First-principles data

GeSi2O6 in C2, (001) surface by r2SCAN -> γ_surf 0.6 J/m^2